{"formula": "intermetallic Fe3CoNi", "sg": "P4mm", "case": "(110) surface plane, film thickness 6.9 Å", "xc": "HISS", "magnetization M [Bohr magnetons per atom]": 2.41}
{"formula": "V2Ti2O7 (vanadium titanium oxide)", "sg": "P-1", "case": "(010) surface plane, film thickness 5.0 Å", "xc": "r²SCAN", "magnetization M [Bohr magnetons per atom]": 0.36}
{"formula": "intermetallic Mn2Ga2Sn", "sg": "P-3m1", "case": "(0001) surface plane, film thickness 9.9 Å", "xc": "vdW-DF-C09", "magnetization M [Bohr magnetons per atom]": 1.00}
{"formula": "Ba2CuP2O8", "case": "(001) film, about 13 Å thick, with Se for the outermost O", "xc": "EV93", "magnetization M [Bohr magnetons per atom]": 0.08}
{"formula": "V5S8 (vanadium sulfide)", "sg": "C2/m", "xc": "SCAN+rVV10", "magnetization M [Bohr magnetons per atom]": 0.69}
{"formula": "ZrMnGe (zirconium manganese germanide)", "case": "(001)-oriented film, thickness t ≈ 14 Å (ordered-cell indices), Ta substitution at the outermost Zr sites", "xc": "HSEsol", "magnetization M [Bohr magnetons per atom]": 0.78}
{"formula": "Mn2AlSi (manganese aluminum silicide)", "case": "(100)-oriented film, roughly 8 angstroms thick, using the ordered phase's crystallographic axes", "xc": "HSE06", "magnetization M [Bohr magnetons per atom]": 1.54}
{"formula": "intermetallic Fe3Al", "case": "(10-10)-oriented film, ~9 Å slab cut parallel to {10-10} of the hexagonal parent structure, with Ni occupying the outermost Fe sites", "xc": "PBEsol", "magnetization M [Bohr magnetons per atom]": 1.41}
{"formula": "intermetallic TaCo3", "sg": "I4/mmm", "case": "(100) surface plane, film thickness 7.2 Å", "xc": "PBEsol", "magnetization M [Bohr magnetons per atom]": 0.59}
{"formula": "MnC2O6", "sg": "R-3", "case": "sheet, 2 layers", "xc": "r2SCAN+rVV10", "magnetization M [Bohr magnetons per atom]": 0.33}
{"formula": "VMoF6 (vanadium molybdenum fluoride)", "sg": "R-3", "xc": "r²SCAN", "magnetization M [Bohr magnetons per atom]": 0.62}
{"formula": "Rb3TiCl6 (rubidium titanium chloride)", "sg": "R-3", "xc": "PBEsol", "magnetization M [Bohr magnetons per atom]": 0.10}
{"formula": "TbPd2Ge2 (terbium palladium germanide)", "sg": "I4/mmm", "xc": "r²SCAN", "magnetization M [Bohr magnetons per atom]": 1.21}
{"formula": "intermetallic RhNi3", "sg": "I4/mmm", "case": "(100) surface plane, film thickness 3.5 Å", "xc": "PBEsol+SOC", "magnetization M [Bohr magnetons per atom]": 0.82}
{"formula": "NpCl3 (neptunium chloride)", "sg": "P63/m", "case": "(0001) surface plane, film thickness 6.3 Å", "xc": "r²SCAN", "magnetization M [Bohr magnetons per atom]": 1.00}
{"formula": "V4AgTe8 (vanadium silver telluride)", "sg": "F-43m", "case": "(001) surface plane, film thickness 10.9 Å", "xc": "r²SCAN", "magnetization M [Bohr magnetons per atom]": 0.50}
{"formula": "Mn2Ga2Si", "case": "(0001) film, about 10 Å thick (on the ordered crystal's own axes), with Al for the outermost Ga", "xc": "HSE06", "magnetization M [Bohr magnetons per atom]": 1.01}
{"formula": "intermetallic FeCo4Pt5", "sg": "Pmmm", "case": "(110) surface plane, film thickness 6.5 Å", "xc": "r²SCAN", "magnetization M [Bohr magnetons per atom]": 1.37}
{"formula": "intermetallic Fe2Pd6Ag", "sg": "C2/m", "xc": "HSE12s", "magnetization M [Bohr magnetons per atom]": 0.89}
{"formula": "Mn2Fe4GeGa", "sg": "Amm2", "xc": "optB88-vdW", "magnetization M [Bohr magnetons per atom]": 1.21}
{"formula": "intermetallic Mn4FeNi5", "sg": "P4/mmm", "case": "(101) surface plane, film thickness 10.7 Å", "xc": "r²SCAN", "magnetization M [Bohr magnetons per atom]": 2.29}
{"formula": "CaCo2Si2N", "sg": "I4/mmm", "case": "(100) surface plane, film thickness 3.7 Å", "xc": "HSE06", "magnetization M [Bohr magnetons per atom]": 0.42}
{"formula": "intermetallic Mn2NiAl3", "sg": "P4/mmm", "case": "(101) surface plane, film thickness 8.0 Å", "xc": "optB86b-vdW", "magnetization M [Bohr magnetons per atom]": 0.91}
{"formula": "MoMnAs (molybdenum manganese arsenide)", "sg": "F-43m", "case": "(110) surface plane, film thickness 5.9 Å", "xc": "PBEsol+SOC", "remark": "doubtful", "magnetization M [Bohr magnetons per atom]": 0.37}
{"formula": "intermetallic MnCuGa", "sg": "P-62m", "xc": "r2SCAN+rVV10", "magnetization M [Bohr magnetons per atom]": 1.22}
{"formula": "Cs2VF4", "sg": "I4/mmm", "case": "(001) surface, 21.9 Å film", "xc": "r²SCAN", "remark": "not the ground state", "magnetization M [Bohr magnetons per atom]": 0.43}
{"formula": "CrRh5", "sg": "P-62m", "case": "(10-10) surface, 4.0 Å film", "xc": "LDA+SOC", "magnetization M [Bohr magnetons per atom]": 0.26}
{"formula": "Cu2MoCl6 (copper molybdenum chloride)", "sg": "R-3", "case": "2D sheet, layer number N = 1", "xc": "PBEsol+SOC", "magnetization M [Bohr magnetons per atom]": 0.22}
{"formula": "Sr2CoCuP2", "sg": "P-6m2", "case": "(11-20) surface, 3.9 Å film", "xc": "HSE06", "magnetization M [Bohr magnetons per atom]": 0.33}
{"formula": "intermetallic Co5Cu3Al2", "sg": "Pm", "xc": "LDA", "magnetization M [Bohr magnetons per atom]": 0.60}
{"formula": "Fe3AlSi2 (iron aluminum silicide)", "sg": "P6/mmm", "xc": "LDA", "magnetization M [Bohr magnetons per atom]": 0.64}
{"formula": "BaMn2C2 (barium manganese carbide)", "sg": "I4/mmm", "case": "(101) surface plane, film thickness 10.2 Å", "xc": "PBEsol", "magnetization M [Bohr magnetons per atom]": 0.41}